Ge-centred dangling bond with Si₂Ge back-bonds near the SiO2/Si0.5Ge0.5(001) interface with Si0.5Ge0.5 at its own relaxed lattice constant, 0.5 Å into the Si0.5Ge0.5 from interface 2, total charge 0, reaction: Ge• + H2 → Ge-H + H by RPBE + transition-state theory with a kT/h prefactor (remark: one path at one site in one model; the released atom ends up bonded, not free; more than one step, with one saddle converged; the same calculation in HSE06 missed its lab check) => log10 of the zero-point-energy-corrected forward reaction frequency in Hz (s⁻¹) at 125 °C -8.2, log10 of the zero-point-energy-corrected forward reaction frequency in Hz (s⁻¹) at 400 °C 0.7
reaction 2 Ru(dmbd)(CO)3(g) + 3 SiH4(g) → Ru2Si3(s) + 6 C2H2(g) + 6 CO(g) + 10 H2(g), dmbd: 2,3-dimethylbutadiene by r2SCAN+rVV10//rev-vdW-DF2 (remark: this method missed its lab check, putting depositions too far uphill) => electronic contribution to the reaction energy 18.91 eV, Gibbs reaction energy at 200 °C, all gases at 1 bar each 5.90 eV, Gibbs reaction energy at 300 °C, all gases at 1 bar each 3.58 eV, Gibbs reaction energy at 400 °C, all gases at 1 bar each 1.24 eV
gaseous TiHF, name: fluorohydridotitanium by r2SCAN-D4//ωB97X-D3(BJ) (remark: not checked against measurements) => vertical ionisation energy (VIE) 7.88 eV, adiabatic ionization energy 7.64 eV, EA (vertical) 0.63 eV
4H-SiC (P63mc), V on C's site, 4H polytype, quasi-cubic (k) C site, charge +3, V relaxed off the site, like an interstitial beside a vacancy by DFT-PBEsol (remark: from a small supercell, whose images affect the defect strongly) => V–Si distance (7th nearest Si among the neighbors of V and of its original site) 3.46 Å, radial force constant for the 7th shortest V–Si contact (counting Si atoms neighbouring V or its unrelaxed site) -1.5 eV/Å²
Ga2O3 (C2/m), β-gallia-type structure, axes b < c < a, β = 104°, in compression along [100], other stresses relaxed by RPBE => true compressive stress at 10.8% compression 11.0 GPa, true compressive stress at 12% compression 10.7 GPa, true compressive stress at 14% compression 9.57 GPa
monoclinic HfO2 of space group P21/c doped with Y (12.5% of cation sites) and Ce (6.25% of cation sites), compensated by vacancies on 3.12% of O sites, stress-free, Hf26Y4Ce2O62 SQS supercell, one configuration by r2SCAN+rVV10 (remark: not checked against measurements) => mean electronic dielectric constant 4.56
short-circuited W(110)/Hf0.5Zr0.5O2(001)/W(110) capacitor with a polar Pca2_1 film, monodomain layer 8 cation planes thick, ordered cation sublattice, abrupt junctions, bcc W strained to be commensurate with the layer, P measured from cubic fluorite, F-rich upper interface (1/2 extra per outermost cation), polarized away from it by LDA on r2SCAN+rVV10 geometries (remark: not checked against measurements) => top-contact Schottky barrier for electrons minus that of the stoichiometric contact -0.16 eV
Ti substituting for one Si atom in the outermost atomic layer of Si-terminated CoSi2(111), off-site relaxation of Ti by RPBE on rescaled rev-vdW-DF2 geometries (remark: the same calculation in rev-vdW-DF2 missed its lab check on pure metals; the thin clean slab is slightly more stable with its upper planes slid) => formation energy of substitutional Ti on the Si site (referenced to the elemental solids) -0.26 eV, ΔE_seg (this site minus the equivalent site at 6.1 Å depth) -0.09 eV
gas-phase dissociative ionization e⁻ + Ge(allyl)Me3 → Ge(allyl)Me2⁺ + CH3 + 2 e⁻ by PBE0-D3(BJ)//ωB97X-D3(BJ) (remark: not checked against measurements) => thermochemical onset at 0 K 9.33 eV
gaseous TeOBr⁺, singlet, cation of: bromooxotellurium by ωB97X-D3(BJ) => harmonic vibrational frequency of mode 1 of 3 (ascending order) 206 cm^-1, harmonic vibrational frequency of mode 2 of 3 (ascending order) 327 cm^-1, harmonic vibrational frequency of mode 3 of 3 (ascending order) 986 cm^-1
interstitial chlorine just below the Al/Rh-terminated (110) surface of RhAl, 1.3 Cl atoms/nm², lowest-energy site 2.15–4.3 Å below the surface by rev-vdW-DF2 => Cl height above the topmost atoms of the clean surface -2.88 Å, d_min(Cl–Al) 2.17 Å, d_min(Cl–Rh) 2.20 Å, QTAIM charge of Cl -0.93 e
the reactant complex of the gas-phase protolysis PtCl2(CO)2 + CH3CH(CH3)OH → Pt(CH3CH(CH3)O)Cl(CO)2 + HCl, singlet by PW6B95-D3(BJ)//ωB97X-D3(BJ) (remark: not checked against measurements) => ΔH_298 with respect to the isolated reactants -27.4 kJ mol⁻¹
Cu (Fm-3m), Zn on Cu's site at the 1/2⟨110⟩ edge dislocation, Burgers vector 1/2⟨110⟩, line along ⟨112⟩, glide plane (111), one defect per 8.7 Å of line by r2SCAN on PBEsol geometries (remark: this method missed its lab check) => Eb to the dislocation, positive if attractive 0.09 eV
dissociative ionization of gaseous PbOCl2 by electron impact to give rearranged PbOCl⁺, neutral Cl and 2 outgoing electrons by ωB97M-V//ωB97X-D3(BJ) (remark: not checked against measurements) => thermochemical onset at 0 K 9.89 eV
wurtzite ZnO, Zn-site Nb, q = +3, defect density 1×10²⁰ cm⁻³, without phonon-carrier scattering by HSE06 (partly with r2SCAN force constants) + T-matrix and Boltzmann transport (remark: the same calculation in r2SCAN missed its lab check on dopants that give free carriers; the change in the bonds probably reaches beyond the atoms calculated) => ⟨τph-def⁻¹⟩ at 1.5 THz (mass difference only) 0.18 ns⁻¹, ⟨τph-def⁻¹⟩ at 2 THz (mass difference only) 0.76 ns⁻¹, ⟨τph-def⁻¹⟩ at 3 THz (mass difference only) 11 ns⁻¹, ⟨τph-def⁻¹⟩ at 4 THz (mass difference only) 9.2 ns⁻¹
amorphous phase of In-Ga-Zn-O with 4:2:3 cation stoichiometry, O atom (bonded to 1 In and 2 Ga at 1.84 to 2.34 Å), melt-quench model no. 5, without defects by HSE06 on r2SCAN geometries (remark: such values missed their lab check; a learned potential made the glass) => electric quadrupole coupling constant C_Q of the O-17 nucleus 5.63 MHz
methylated amorphous SiO2 (a model of SiOCH), with 2.8 Si-CH3 and 1.4 OH per nm², reaction ethanedithiol → C2H5S2* + H* (by S-H scission, opening one of the surface's Si-O bonds; ethanedithiol = 1,2-ethanedithiol), 1.45 nm² cell by r2SCAN+rVV10 (remark: one patch of a glass that a learned potential made; the slab may have a lower form) => length of the H-O bond created by the reaction, measured in the product 0.97 Å, length of the S-Si bond created by the reaction, measured in the product 2.11 Å
surface reaction Al(CH3CH(CH2)CH3)2F(ads) → Al(CH3CH(CH2)CH3)2(ads) + F(ads) on Al3Ta(110) with Al termination by rev-vdW-DF2 (remark: this method puts whole depositions too far uphill) => ΔrE for separately adsorbed species 0.68 eV
interstitial La in a-SiN:H with 20 at.% H, in the 0 charge state, mean over the most stable site of each cell by DFT-r2SCAN (remark: this method missed its lab check; the glass is a bond-switching model; charge or spin leaves the guest in some cells; the guest binds to a flaw of the glass in some cells) => minimum interatomic distance to La 2.46 Å
SiO2 on (001) silicon (model 2), O atom (bonded to 2 Si at 1.62 to 1.64 Å with an angle of 139°; 3.2 Å from the defect's centre; 1.6 Å into the amorphous SiO2 from the interface) at a Si dangling bond (backed by three Si, a centre of the Pb family) (charge -1; 1.2 Å into the Si from the interface) in a stack by r2SCAN ΔSCF on HSE06 geometries (remark: atoms' shifts narrowly missed their lab check; one small model of the interface) => O 1s core-level shift relative to the same atom in the defect-free structure -0.74 eV
aqueous-phase [FeF(OH)(H2O)4]+, geometry: octahedral, multiplicity: 6 by ωB97M-V/SMD//B3LYP-D4 with no outer waters => WBO(Fe–F) 0.43, WBO(Fe–OH) 0.64, smallest Fe–O(water) Wiberg bond index (WBI) 0.16, WBI_max(Fe–OH₂) 0.20
a single Al adatom on Ti(0001) by transition-state theory on r2SCAN+rVV10 with PBEsol's prefactor (remark: this method missed its lab check on barriers; only a scale, as the barrier is under 3 kT) => adatom hop rate per path along the easy diffusion direction at 25 °C 1.6e+12 s⁻¹, adatom hop rate per path along the easy diffusion direction at 100 °C 1.9e+12 s⁻¹, adatom hop rate per path along the easy diffusion direction at 250 °C 2.4e+12 s⁻¹, adatom hop rate per path along the easy diffusion direction at 400 °C 2.8e+12 s⁻¹
diamond cubic Si (Fd-3m), Fe on Si's site, charge +1, spin 3/2, about Cs symmetry, nucleus: Si with 4 Si at 2.35 to 2.38 Å, 3.92 Å from the atom with the most spin by DFT-HSE06 (remark: not fully relaxed; may be spin-contaminated; not a gapped ground state in this method; sensitive to the k-mesh) => spin-up minus spin-down electron count in the atom's Voronoi cell 0.006 electrons, spin-up minus spin-down s occupation in the atom's PAW sphere 0.002 electrons, local p-channel spin population (PAW-sphere projection) 0.005 electrons, d-orbital spin population in the atom's PAW sphere -0.001 electrons
OH⁻ + AsH2 fragmentation channel in DEA to gaseous AsH2(OH) by r2SCAN-D4//ωB97X-D3(BJ) (remark: not checked against measurements) => thermochemical onset at 0 K 1.51 eV